Computed values

| Formula | Symmetry | Case | Theory | Result | observed |
|---|---|---|---|---|---|
| Li$_5$DyS$_4$ | R$\bar{3}$m, no. 166 | - | r²SCAN | volume 18.1 Å³ per atom | - |
| KPt$_2$Zn$_2$ | I4/mmm, no. 139 | - | r²SCAN | density 9.40 g/cm³; energy above competing phases 160 meV/atom; cohesive energy 3.38 eV/atom; states at Fermi level 0.27 per eV per atom | - |
| RbAuF$_4$ | I4/mcm, no. 140 | - | r²SCAN | density 5.22 g/cm³; energy above competing phases -116 meV/atom | density 5.25 g/cm³ (KBrF4 type, powder, X-ray density) |
| HfIr$_2$Sn$_2$Sb (0001) surface | P3m1, no. 156 | - | r²SCAN | surface energy 0.71 J/m² | - |
| Fe$_2$ZnAl$_5$ | Pnnm, no. 58 | - | r²SCAN | net moment 0.37 μB per atom | - |
| Li$_2$Mn$_3$F$_{12}$ | Cmm2, no. 35 | - | r2SCAN+U | energy of formation -2.79 eV per atom | - |
| BaB$_2$S$_2$O$_{10}$ | P3$_2$21, no. 154 | - | G₀W₀@r2SCAN, before the exciton | theoretical band gap by G0W0, before the exciton 9.64 eV | - |
| CoMnTeO$_6$ | P4$_2$nm, no. 102 | - | r2SCAN+U | density 5.98 g/cm³ | - |
| Lu2BiO3F3 | Imm2 | - | HSE06 | net moment 0.00 μB per atom | - |
| Cs$_2$KP | F$\bar{4}$3m, no. 216 | - | r²SCAN | net moment 0.00 μB per atom | - |
| NiMnF8 | C2/m | - | r2SCAN+U | volume 11.8 Å³ per atom | - |
| K$_2$CoO$_3$ | C2/m, no. 12 | - | r2SCAN+U | energy of formation -1.40 eV per atom | - |
| K$_3$P | P6$_3$/mmc, no. 194 | gap: G0W0, wavelength: 589, thickness: 500 | G₀W₀@r2SCAN | theoretical band gap by G0W0 to which the spectrum is moved 1.10 eV | - |
| Si$_2$O$_3$ClF | P3, no. 143 | - | vdW-DF-cx | density 1.87 g/cm³; energy above competing phases 25 meV/atom | - |
| Li$_2$HPO$_4$·2H$_2$O | P1, no. 1 | - | r2SCAN+rVV10 | net moment 0.00 μB per atom | - |
| HfCoSn | P-62m | no spin | r²SCAN | shear modulus 76 GPa; Young's modulus 196 GPa | - |